We ran r2SCAN on a substitutional Al impurity at the B site (Al_{B}) in FeB-type titanium monoboride (1 in 16) and found that its density of states within about 0.4 eV of the Fermi level is 0.495 states/eV per atom.
We ran TM on Si8CGe7 (space group Pm) and found that its density of states within about 0.4 eV of the Fermi level is 0.076 states/eV per atom.
When Cu7Zn (space group Fm-3m) is calculated with MS-PBEl, the density of states within about 0.4 eV of the Fermi level is 0.288 states/eV per atom.
When a neutral Pd-on-Sb antisite defect (Pd_{Sb}) (site 2 of 2) in Pd12InSb3 (space group P4/mmm) (32-atom cell) is calculated with PBEsol, the density of states within about 0.4 eV of the Fermi level is 0.533 states/eV per atom.
We ran PBEsol on W4Mo3 (space group C2/m) and found that its density of states within about 0.4 eV of the Fermi level is 0.548 states/eV per atom.
When Ir3Rh3Co10 (space group C2) is calculated with SOGGA, the density of states within about 0.4 eV of the Fermi level is 1.503 states/eV per atom, the spin polarisation near the Fermi level is -22.90 % and the largest spin moment on one atom is 1.669 μB.
When a substitutional Pt impurity at the Pd site (Pt_{Pd}) (12-fold site) in SrPd6Si4 (space group P-6m2) (1 in 18) is calculated with r2SCAN+SOC, the density of states within about 0.4 eV of the Fermi level is 0.355 states/eV per atom.
We ran HSE06 on a substitutional Sc impurity at the Nb site (Sc_{Nb}) in Zr2Nb3Fe (space group R-3m) (8.33% Sc) and found that its density of states within about 0.4 eV of the Fermi level is 0.648 states/eV per atom.
We ran LDA on a substitutional Ni impurity at the Ag site (Ni_{Ag}) in alpha′-Ag3In (16.7% Ni) and found that its density of states within about 0.4 eV of the Fermi level is 0.401 states/eV per atom.
We ran TM on La9ScSn2 (space group P4/mmm) and found that its density of states within about 0.4 eV of the Fermi level is 1.340 states/eV per atom.
We ran HSE06 on a substitutional Co impurity at the Ni site (Co_{Ni}) in Pt7Ni (space group Fm-3m) (1 in 4) (remark: doubtful: the cells may be in different spin or electronic states, so their differences needn't come from the stated change) and found that its density of states within about 0.4 eV of the Fermi level is 0.613 states/eV per atom, its spin polarisation near the Fermi level is -30.08 %, its net spin moment of the cell is 18.19 μB and its largest spin moment on one atom is 2.511 μB.
We ran WC on TiIrCo4 (space group F-43m) and found that its density of states within about 0.4 eV of the Fermi level is 1.274 states/eV per atom, its spin polarisation near the Fermi level is -50.17 % and its largest spin moment on one atom is 1.466 μB.